formula, symmetry, method, Re ε_r at 633 nm wavelength, ε″(633 nm)
tetragonal Pt4AuZn, #123, DFT-r2SCAN, -12, 20
orthorhombic La3GeTe2, #71, r²SCAN+rVV10, 6.3, 7.1
tetragonal LaCuPF, #129, DFT-r2SCAN, 14, 9.5
AgInBi2, P4/mmm, r²SCAN+rVV10, -6.8, 29
tetragonal Hf2Pd9Ag, #123, DFT-r2SCAN, 21, 27
hexagonal ScAgSn, #186, DFT-r2SCAN, 2.2, 28
orthorhombic La2Ga3Ge, #69, DFT-r2SCAN, -5.0, 18
hexagonal Pt2Ge3, #194, DFT-r2SCAN, -4.9, 26
monoclinic Ta2IrS6, #12, r²SCAN+rVV10, 9.5, 5.7
Sr2Ir3AuGa4, P-4m2, DFT-r2SCAN, -5.0, 17
TiRhCu, Pnma, DFT-r2SCAN, 7.8, 25
orthorhombic Mg5Ag6Au, #71, DFT-r2SCAN, -12, 7.6
monoclinic LaIn2SnTe4, #10, r²SCAN+rVV10, 13, 19
tetragonal CaPtGa3, #107, DFT-r2SCAN, -16, 20
trigonal Sc4CSb2N, #164, DFT-r2SCAN, -1.8, 11
orthorhombic LaYRu2Zn, #44, DFT-r2SCAN, 2.0, 20